Computed values

Formula & System & Method & Remark & E$_{ads}$ of the molecule (negative = bound) [eV] \\
\hline
clean Ru(0001) & C6H6 adsorbed, 1.01 nm² of surface per supercell & rev-vdW-DF2//r2SCAN+rVV10 & this method missed its lab check on desorption & -2.39 \\
amorphous Al2O3 with 7.2 OH per nm² & tricarbonyl(trimethylenemethane)ruthenium adsorbed on a full inhibitor layer of acetylacetone (enol) (bound by Hacac + OH* → C5H7O2* + H2O; 3.6 per nm²), 1.11 nm² cell & HSE06-D3(BJ)//r2SCAN+rVV10 & not checked against measurements; one patch of a glass that a learned potential made; the slab has a lower form & -0.58 \\
clean W(110) & HfCl4 adsorbed on a full inhibitor layer of benzenethiol (bound by PhSH → C6H5* + S* + ½ H2; 2.0 per nm²), 1.48 nm² of surface per supercell & rev-vdW-DF2//r2SCAN+rVV10 & not checked against measurements & -1.11 \\
amorphous SiO$_2$ surface with an OH density of 4.1 nm⁻² & bis(tert-butylimido)bis(dimethylamido)molybdenum adsorbed on a full inhibitor layer of acetic acid (bound by AcOH + OH* → C2H3O2* + H2O; 3.4 per nm²), less one molecule per cell,, 1.45 nm² of surface per supercell & ωB97M-V//r2SCAN+rVV10 & not checked against measurements; one patch of a glass that a learned potential made; the slab has a lower form & -1.06 \\
amorphous HfO$_2$ surface with an OH density of 6.7 nm⁻² & tetrakis(dimethylamido)hafnium adsorbed on a full inhibitor layer of 1,3-dimethylimidazol-2-ylidene (bound by IMe + H* → C5H9N2*; 0.8 per nm²), 1.19 nm² of surface per supercell & rev-vdW-DF2//r2SCAN+rVV10 & not checked against measurements; crowded by its periodic images; one patch of a glass that a learned potential made & -1.68 \\
amorphous Si3N4 with 4.3 NH2 and 4.3 NH per nm² & (cyclopentadienyl)tris(dimethylamido)hafnium adsorbed on a full inhibitor layer of trichloro(propyl)silane (bound by Si(nPr)Cl3 + H* → SiC3H7Cl2* + HCl; 2.6 per nm²), less one molecule per cell,, 1.16 nm² cell & r2SCAN+rVV10 & not checked against measurements; one patch of a glass that a learned potential made; the slab has a lower form & -0.72 \\
amorphous Ta$_2$O$_5$ surface with an OH density of 4.7 nm⁻² & tetrakis(ethylmethylamido)hafnium adsorbed, 1.27 nm² of surface per supercell & optB88-vdW//r2SCAN+rVV10 & not checked against measurements; crowded by its periodic images; one patch of a glass that a learned potential made; the slab has a lower form & -2.23 \\
clean Mo(110) & bis(ethylbenzene)molybdenum adsorbed, 1.12 nm² of surface per supercell & r2SCAN+rVV10 & a structure isn't fully relaxed; crowded by its periodic images; the adsorbed molecule has a nearly broken bond & -4.01 \\
bare TiN(100) & MoCl5 adsorbed on a full inhibitor layer of bis(dimethylamino)dimethylsilane (bound by SiMe2(NMe2)2 → SiC4H12N* + C2H6N*; 1.1 per nm²), 1.78 nm² cell & rev-vdW-DF2//r2SCAN+rVV10 & not checked against measurements & -3.52 \\
clean (001) surface of C54-TiSi$_2$ & tetrakis(dimethylamido)hafnium adsorbed on a full inhibitor layer of trimethoxy(propyl)silane (bound by Si(nPr)(OMe)3 → SiC5H13O2* + CH3O*; 1.3 per nm²), 1.57 nm² of surface per supercell & r2SCAN+rVV10 & not checked against measurements; the slab has a lower form & -0.79 \\
Co native oxide surface model: wurtzite CoO(0001), 5.7 OH/nm², all bridging & tetrakis(dimethylamido)hafnium adsorbed on a full inhibitor layer of acetic acid (bound by AcOH + OH* → C2H3O2* + H2O; 5.7 per nm²), less one molecule per cell,, 1.40 nm² of surface per supercell & optB88-vdW//r2SCAN+rVV10 & not checked against measurements; this method nearly closes the oxide's gap & -1.06 \\
clean Co(0001) & tetrakis(dimethylamido)hafnium adsorbed on a full inhibitor layer of butanethiol (bound by BuSH → C4H9S* + ½ H2; 6.1 per nm²), 1.47 nm² of surface per supercell & optB88-vdW//r2SCAN+rVV10 & not checked against measurements & -0.69 \\